Simulation summary

At the r²SCAN level, a S dopant on an O site adjacent to a Zr dopant on a Hf site in monoclinic hafnium(IV) oxide (P2$_{1}$/c) (net charge 0, at the O lattice position having 3 Hf atoms 2.04 to 2.14 Å away) (remark: such values missed their lab check) shows an O 1s initial-state CLS (binding-energy scale, perfect-crystal reference) of one atom at a distance of 2.1 Å from the defect centre of -0.04 eV, an initial-state O 1s core-level binding-energy shift relative to the perfect crystal (single atom 2.2 Å from the defect center, lower value of the 2 inequivalent sites at that distance) of -0.07 eV, an O 1s BE shift vs. defect-free bulk in the initial-state approximation (single atom 2.2 Å from the defect centre, higher-valued of 2 environments at this distance) of 0.07 eV, an O 1s initial-state CLS (binding-energy scale, perfect-crystal reference) of one atom at a distance of 2.5 Å from the defect centre of 0.14 eV, an O 1s initial-state CLS (binding-energy scale, perfect-crystal reference) of one atom at a distance of 3.1 Å from the defect centre of -0.15 eV and an O 1s initial-state CLS (binding-energy scale, perfect-crystal reference) of one atom at a distance of 3.2 Å from the defect centre of 0.11 eV.
At the r²SCAN level, a vacancy of O next to interstitial H in HfSiO4 (I41/amd) (charge -1) (remark: such values missed their lab check) shows an initial-state O 1s core-level binding-energy shift relative to the perfect crystal (single atom 2.3 Å from the defect center, lower value of the 2 inequivalent sites at that distance) of -0.48 eV, an O 1s BE shift vs. defect-free bulk in the initial-state approximation (single atom 2.3 Å from the defect centre, higher-valued of 2 environments at this distance) of -0.24 eV, an O 1s initial-state CLS (binding-energy scale, perfect-crystal reference) of one atom at a distance of 2.6 Å from the defect centre of -0.35 eV, an O 1s initial-state CLS (binding-energy scale, perfect-crystal reference) of one atom at a distance of 2.7 Å from the defect centre of -0.42 eV, an initial-state O 1s core-level binding-energy shift relative to the perfect crystal (single atom 2.8 Å from the defect center, lower value of the 2 inequivalent sites at that distance) of -0.62 eV and an O 1s BE shift vs. defect-free bulk in the initial-state approximation (single atom 2.8 Å from the defect centre, higher-valued of 2 environments at this distance) of -0.11 eV.
At the r²SCAN level, an Al dopant on an Y site adjacent to a Ca dopant on an Y site in cubic yttrium sesquioxide (net charge -1, at the Y lattice position having 6 O atoms 2.25 to 2.33 Å away) (remark: such values missed their lab check) shows an O 1s initial-state CLS (binding-energy scale, perfect-crystal reference) of one atom at a distance of 3.7 Å from the defect centre of -0.72 eV, an O 1s initial-state CLS (binding-energy scale, perfect-crystal reference) of one atom at a distance of 3.8 Å from the defect centre of -0.07 eV, an O 1s initial-state CLS (binding-energy scale, perfect-crystal reference) of one atom at a distance of 4.0 Å from the defect centre of -0.54 eV and an O 1s initial-state CLS (binding-energy scale, perfect-crystal reference) of one atom at a distance of 4.3 Å from the defect centre of -0.47 eV.
According to r²SCAN, a La dopant on a Zr site adjacent to a Si dopant on a Hf site in hafnium zirconate (Pc) (defect with net charge -1 in the polar orthorhombic polymorph, (001) planes occupied alternately by hafnium and zirconium) (remark: such values missed their lab check) has an O 1s initial-state CLS (binding-energy scale, perfect-crystal reference) of one atom at a distance of 4.1 Å from the defect centre of -0.34 eV.